PBEsol+DMFT predicts that the Mg-Nb-Cu compound MgNbCu₄ (No. 216) (lattice fixed to that of MgHfCu₄) has a largest screened d-shell local moment in the paramagnetic phase of 0.734 Bohr magnetons, a max. d-shell μ_inst of 2.012 Bohr magnetons and a quasiparticle mass renormalization of 1.350. PBEsol+DMFT predicts that the V-Ag compound VAg₅ (No. 10) (external pressure of 1.5 GPa) has a largest screened d-shell local moment in the paramagnetic phase of 3.499 Bohr magnetons and a max. d-shell μ_inst of 3.632 Bohr magnetons. PBEsol+DMFT gives the vanadium titanium rhenium sulfide V₂TiReS₈ (No. 6) a largest screened d-shell local moment in the paramagnetic phase of 0.275 Bohr magnetons, a max. d-shell μ_inst of 1.785 Bohr magnetons and a quasiparticle mass renormalization of 1.161. PBEsol+DMFT gives the Ir-Fe compound IrFe₈ (No. 139) a largest screened d-shell local moment in the paramagnetic phase of 0.803 Bohr magnetons, a max. d-shell μ_inst of 1.997 Bohr magnetons and a quasiparticle mass renormalization of 2.031.